Crystal, Symmetry, Theory, Result
C13H15NO6, P-1, r2SCAN+rVV10, n(C 2p) per atom summed over filled states 2.6; occupied C 2p band centre relative to the VBM -4.48 eV; n(H 1s) per atom summed over filled states 0.6; occupied H 1s band centre relative to the VBM -5.70 eV; n(O 2p) per atom summed over filled states 4.6; occupied O 2p band centre relative to the VBM -3.47 eV
La2Ni5Pt5, Pmmm, DFT (r2SCAN), n(Pt 5d) per atom summed over filled states 9.0; centroid of the occupied Pt 5d PDOS (EF = 0) -3.32 eV
Be2Nb3, P4/mbm, DFT (r2SCAN), n(Nb 4d) per atom summed over filled states 4.1; centroid of the occupied Nb 4d PDOS (EF = 0) -1.47 eV
Ba2Fe(BO3)2, P-1, r2SCAN+U, n(O 2p) per atom summed over filled states 5.1; occupied O 2p band centre relative to the VBM -3.86 eV